DFT results

A-lanthanum oxide, $\mathrm{Zr_{La}}$-$\mathrm{N_{O}}$ associate, charge +1, spin 1/2, on the O site with 6 La at a mean 2.73 Å, about C1 symmetry, nucleus: La with 6 O at 2.36 to 2.76 Å and 1 N at 2.81 Å, 2.81 Å from the atom with the most spin by PBEsol on HSE06 geometries (remark: this charge is never the stable one; the isotropic part lacks core polarization) → isotropic ¹³⁹La hyperfine coupling a 3.49 MHz, axial ¹³⁹La hyperfine coupling b (A∥ = a + 2b) 13.5 MHz